{"compound": "HfTa2Sn3", "space_group": "F222", "method": "r2SCAN meta-GGA", "theoretical density [g/cc]": 11.81, "energy above the convex hull of competing phases [meV per atom]": -14, "cohesive energy per atom [eV per atom]": 5.53, "N(E_F) [per eV per atom]": 0.18}
{"compound": "tetragonal CaLiSbS", "space_group": "P4/nmm, #129", "method": "r2SCAN meta-GGA", "theoretical density [g/cc]": 3.76, "energy above the convex hull of competing phases [meV per atom]": 175, "cohesive energy per atom [eV per atom]": 3.59, "N(E_F) [per eV per atom]": 0.11}